Calculated properties

(0001)-oriented β-Si$_{3}$N$_{4}$ with a mixed surface termination of F (6.0 per nm²) and NH (6.0 per nm²), ligand transfer F* + SiCl2(CH3)2 → Cl* + SiFCl(CH3)2, which hands Cl to a top Si atom (originally bonded to 3 N and 1 F), 1.50 nm² surface cell / r²SCAN+rVV10 / ZPVE correction to the activation barrier from the adsorbed state 0.00 eV / difference in zero-point vibrational energy between the transition state and the separated reactants 0.02 eV / zero-point correction to the adsorption energy before reaction 0.02 eV / change in zero-point energy from the separated reactants to the separated products -0.01 eV
(2×1)-reconstructed Si(100) surface with each dimer atom capped by a single Cl, etch step (*Si)2(*SiCl)SiCl + HCl(g) → (*Si)2SiCl2 + *SiHCl (HCl breaking the Si-Si dimer bond; doped with As; As in place of a subsurface Si, two bonds from the site), 1.18 nm² surface cell / r²SCAN+rVV10 (remark: a state is metallic, and so sensitive to the k-mesh) / change in zero-point energy from the adsorbed reactant to the transition state -0.05 eV / transition-state ZPVE relative to that of the separated reactants -0.04 eV / ZPE correction to the reactant adsorption energy 0.01 eV
α-SiO$_{2}$ (cristobalite) (101) functionalized with 4.9 NH$_{2}$ groups per nm², etch step (*O)SiF3 + HF(g) + H2O(g) → *OH + H2O(g) + SiF4(g) (HF breaking the last Si-O back bond, with H2O as the proton's relay; once the site has reacted with 2 HF), 1.63 nm² surface cell / r²SCAN+rVV10 (remark: a proton is already shared or passed in the adsorbed state; the saddle covers only a later part of the step; the surface is metastable, as it has a lower form) / change in zero-point energy from the adsorbed reactant to the transition state 0.03 eV
hydroxylated (0001) surface of wurtzite-type ZnO, bearing 5.6 bridging OH groups per square nanometre, reaction O-H* + Ta(NMe2)5 → O-Ta(NMe2)4* + HNMe2 (first ligand exchange), 1.08 nm² surface cell / r²SCAN+rVV10 (remark: the polar slab has an unscreened field) / difference in zero-point energy between the transition state and the adsorbed state -0.10 eV / change in the transition-state energy on including ZPE, versus separated reactants -0.06 eV / zero-point energy correction to the adsorption energy before reaction 0.04 eV / zero-point correction to ΔE$_{rxn}$, from the separated reactants to the separated products 0.09 eV